L10 NiFe, Re replacing Ni (Re$_{Ni}$), on 1 of 16 sublattice sites; MACE-MPA-0 (machine-learned potential); substitutional energy 0.61 eV
HgZnSe$_2$ (space group P3m1), Cd replacing Zn (Cd$_{Zn}$) (site 4 of 4), on 1 of 12 sublattice sites; PBEsol; substitutional energy 0.09 eV
Cd$_5$S$_3$Se$_2$ (space group C2), Ag replacing Cd (Ag$_{Cd}$) (site 1 of 3), on 1 of 15 sublattice sites; PET-OMat-S+D3(BJ) (machine-learned potential); substitutional energy 1.58 eV
La$_9$InAl$_2$ (space group P4/mmm), Y replacing La (Y$_{La}$) (site 3 of 4), on 1 of 18 sublattice sites; MACE-MPA-0 (machine-learned potential); substitutional energy 0.11 eV
In$_2$Ga$_4$P$_5$Sb (space group Cm), Sn replacing Ga (Sn$_{Ga}$) (site 4 of 4), on 1 of 12 sublattice sites; r2SCAN; substitutional energy 1.70 eV
Co$_3$Ni$_3$Si$_4$ (space group Pmm2), Au replacing Ni (Au$_{Ni}$) (next to 2 Co, 3 Ni and 6 Si), on 1 of 12 sublattice sites; rMS-RPBEl (remark: doubtful: it includes the strain energy of another functional's geometry); substitutional energy 0.91 eV
Ca$_2$Ag (space group I4/mmm), Mg replacing Ag (Mg$_{Ag}$), on 1 of 9 sublattice sites; rMS-RPBEl (remark: doubtful: it includes the strain energy of another functional's geometry); substitutional energy 0.62 eV
α-Ta$_2$C (space group P$\bar{3}$m1), Na replacing Ta (Na$_{Ta}$), on 1 of 18 sublattice sites; AM05 (remark: doubtful: it includes the strain energy of another functional's geometry); substitutional energy 4.85 eV